Computed values

[GGA-PBE] ScInAlN3 [P3m1], neutral Al vacancy, 24-atom cell (remark: doubtful: the moment doesn't fit the electron count, so bands are partly filled on this k-mesh): net spin magnetic moment per cell = 1.555 μ_B, largest single-site spin moment (m_max) = 0.519 μ_B
[DFT-LDA] beta-tin silicon [I41/amd, No. 141], In substitutional, 2.08% In-doped (remark: doubtful): N(E) within ~0.4 eV of E_F = 0.368 states/eV per atom
[r²SCAN] YGe3(0 0 1) surface [Cmcm, No. 63], t_film = 7.8 Å: ⟨d_NN⟩ = 2.588 Å, extent of the slab's atomic coordinates along the surface normal = 6.121 Å, closest atom–atom distance = 2.430 Å
[RPBE] gallium oxide, (100) surface slab, ≈12 Å thick, Ga → Al substitution at the outermost Ga sites: theoretical minimum direct band gap = 2.602 eV
[LAK] B2CSe [R3m, No. 160], free-standing 2D crystal, N = 2 layers: CBM effective mass = 0.75 m0
[GGA-PBEsol] TlMo3Se3 [P63/m, No. 176]: formation enthalpy = -0.48 eV/atom
[MACE-MPA-0 (machine-learned potential)] NiRuSi2(0 1 0) surface [Pmn21, No. 31], t_film = 5.5 Å: E_surf = 2.36 J/m^2
[GGA-PBEsol] NbHfCN [R3m, No. 160]: a-axis length = 3.162 Å, unit-cell edge length c = 15.59 Å
[r²SCAN] Sn3S2Se4 [C2/m]: theoretical minimum direct band gap = 1.132 eV
[HSE06@PBE] CaCl2 [Fm-3m], (111) surface, 3.8 Å film: valence band maximum below the vacuum level = 8.35 eV
[GGA-PBEsol] Mg3PAs [Cmme, No. 67]: a-axis length = 8.465 Å, b = 8.709 Å, unit-cell edge length c = 6.071 Å, ρ = 2.654 g/cm³, ⟨d_NN⟩ = 2.605 Å, average distance between As and its 6 nearest neighbours = 2.665 Å
[RPBE] YNbO4 [P2/c], (001) surface, 5.3 Å film: EA = 2.72 eV
[r²SCAN] WGeSn [C2/m, No. 12]: N(E) within ~0.2 eV of E_F = 0.266 states/eV per atom
[r²SCAN] AlGa3SbAs3 [R3m]: ρ = 4.979 g/cm³, ⟨d_NN⟩ = 2.492 Å, a-axis length = 8.190 Å, unit-cell edge length c = 10.04 Å, average distance between Al and its 4 nearest neighbours = 2.507 Å, average distance between Ga and its 4 nearest neighbours = 2.510 Å
[PBE+D3(BJ)] Ge3N4 [I-43d]: theoretical max. energy gap near E_F = 1.948 eV, theoretical E_LUMO − E_HOMO = 1.948 eV
[GGA-PBE] W2Mo2Ge3Si5 [Pm]: N(E) within ~0.4 eV of E_F = 0.169 states/eV per atom
[MS2] beta-brass (ZnCu), (1 1 0) slab, t_film = 12.3 Å (remark: doubtful: it includes the strain energy of another functional's geometry): E_surf = 1.45 J/m^2
[HSE] PtSnSe4 [C2/m, No. 12], free-standing 2D crystal, 1-layer slab: theoretical minimum direct band gap = 1.928 eV
[GGA-PBEsol] AlGaInAs3 [Imm2, No. 44]: CBM effective mass = 0.04 m0
[PBE+D3(BJ)] ordered Sn0.5Ge0.5Se2 [P2/m, No. 10]: formation enthalpy = -0.25 eV/atom
[PBEsol+SOC] TaTiSiGe [Pmm2, No. 25], Al substitutional on Ge, 25% Al-doped: N(E) within ~0.4 eV of E_F = 0.525 states/eV per atom
[DFT-LDA] CuPt(1 0 0) surface [C2/m, No. 12], t_film = 10.6 Å: E_vac − E_F = 4.94 eV
[DFT-LDA] InGa3SeS3 [P3m1]: direction-averaged hole mass m_h (harmonic mean) = 0.278 m0
[r²SCAN] InMg5(10-10) surface [P-62m, No. 189], t_film = 14.4 Å (remark: doubtful: it includes the strain energy of another functional's geometry): E_surf = 0.80 J/m^2
[GGA-PBEsol] InSc6N7 [C2/m, No. 12], neutral Sc vacancy (site 1 of 3), supercell size: 28 atoms (remark: doubtful): net spin magnetic moment per cell = 0.181 μ_B, largest single-site spin moment (m_max) = 0.044 μ_B
[PET-OMAD-S (machine-learned potential)] PdPtSi2(0 1 0) surface [Pmc21, No. 26], t_film = 18.2 Å: E_surf = 2.12 J/m^2
[PBE0@PBE] PtZrHfS6, free-standing 2D crystal: theoretical energy gap = 2.85 eV
[r²SCAN] B1 silver chloride(0 0 1) surface, t_film = 16.3 Å: valence band maximum below the vacuum level = 5.69 eV; vs observed: AgCl (Fm-3m): ionisation energy = 6 eV (photoemission threshold)
[GGA-PBE] ordered Sn0.5Ge0.5O2 [P2, No. 3]: formation enthalpy = -1.45 eV/atom
[PET-MAD-S 1.6+D3(BJ) (machine-learned potential)] Ga2Al2PAs3 [P-4m2], neutral Ga vacancy, under +0.5% of biaxial strain in the (001) plane (on the ordered crystal's own axes), 32-atom cell, from the pure elements: ΔE_f = 3.91 eV
[GGA-PBEsol] hexagonal copper(II) sulfide, P substitutional on S (5-fold site), 1 in every 18 substituted: substitution energy E_sub = 1.12 eV
[r²SCAN] ordered TiSi0.5Ge1.5(1 0 0) surface [C2, No. 5], t_film = 4.3 Å: E_vac − E_F = 4.55 eV